{"formula": "hexagonal lanthana", "sg": "P-3m1, trigonal", "case": "fluorine dopant on an oxygen site adjacent to a strontium dopant on a lanthanum site, charge +1, spin 1/2, on the O site with 6 La at a mean 2.73 Å, about C1 symmetry, nucleus: La with 7 O at 2.31 to 2.81 Å, 2.81 Å from the atom with the most spin", "xc": "r²SCAN on HSE06 geometries", "remark": "a lower, rearranged state exists; the isotropic part lacks core polarization", "isotropic part of the ¹³⁹La hyperfine tensor [MHz]": -23.2, "anisotropic HF constant b of ¹³⁹La (defined by A∥ = a + 2b) [MHz]": 4.47}